Simulation summary

Calculations on the (11-20) rhombohedral FrCrSe2 surface (R3m, no. 160) (5.8 Å film) with r²SCAN+SOC yield a γ_surf of 0.36 J/m².
Calculations on the (11-20) rhombohedral BaZnAl2 surface (R-3m, no. 166) (6.5 Å film) with AM05 (remark: doubtful: it includes the strain energy of another functional's geometry) yield a γ_surf of 0.78 J/m².
With PBEsol, we obtain for the (110) tetragonal ZrTi2C3 surface (I4/mmm, no. 139) (8.9 Å film) a γ_surf of 1.71 J/m².
Calculations on the (010) orthorhombic TaPd2 surface (Immm, no. 71) (7.7 Å film) with rev-vdW-DF2 (remark: doubtful: it includes the strain energy of another functional's geometry) yield a γ_surf of 2.74 J/m².
With LDA, we obtain for the (110) tetragonal Ti2Ag3 surface (P4/nmm, no. 129) (9.4 Å film) (remark: doubtful: it includes the strain energy of another functional's geometry) a γ_surf of 1.73 J/m².
With HSE06, we obtain for the (001) orthorhombic BiInS3 surface (Pnma, no. 62) (13.0 Å film) a γ_surf of 0.08 J/m².
Calculations on the (001) orthorhombic Sr3MgIn surface (Cmcm, no. 63) (8.7 Å film) with LDA (remark: doubtful: it includes the strain energy of another functional's geometry) yield a γ_surf of 0.68 J/m².
Calculations on the (11-20) surface of Sc2In3N5 (R3m) (3.5 Å film) with r²SCAN+D3(BJ)-ATM+SOC (remark: doubtful: it includes the strain energy of another functional's geometry) yield a γ_surf of 1.55 J/m².